formula	theory	remark	segregation energy referenced to the identical defect in bulk WSi$_{2}$ (negative values favor segregation) [eV]
diffusion of the Si self-interstitial along the (114)[1-10] symmetric tilt grain boundary in C11b WSi2	DFT-r2SCAN	not checked against measurements	-4.26